Simulation summary

near-interface O vacancy in a-SiO₂/β-Ga₂O₃(2̄01), 1.2 Å into the β-Ga2O3 from interface 2, at a site bonded to 3 Ga + 1 Si; r²SCAN (remark: one site in one model; a metastable level in HSE06; the same calculation in HSE06 missed its lab check); transition level above valence band of β-Ga2O3 (+1/0): 2.04 eV